Task: estimate the transition-state theory on HSE06-D3(BJ)//r2SCAN+rVV10 result for the reaction La-O-H* + ZrCl4 → La-O-ZrCl3* + HCl (next cycle's ligand exchange; following O-H* + LaCp3 → O-La(C5H5)2* + CpH and then O-La(C5H5)2* + H2O → O-La(C5H5)(OH)* + CpH and then O-La(C5H5)(OH)* + H2O → O-La(OH)2* + CpH; the grafted La is bonded to two O and two OH of the surface) on α-cristobalite SiO2(101) with 4.9 single silanols per nm² (1.63 nm² cell) (remark: r2SCAN+rVV10 missed its lab check on barriers; a lower path may exist; the products lie above the transition state; the starting surface has a lower form).
Answer: log10 of the rate constant of crossing the barrier in s⁻¹ (from the adsorbed state, 100 °C) -1.0, log10 of the rate constant of crossing the barrier in s⁻¹ (from the adsorbed state, 200 °C) 2.1, log10 of the rate constant of crossing the barrier in s⁻¹ (from the adsorbed state, 300 °C) 4.2 and log10 of the rate constant of crossing the barrier in s⁻¹ (from the adsorbed state, 400 °C) 5.6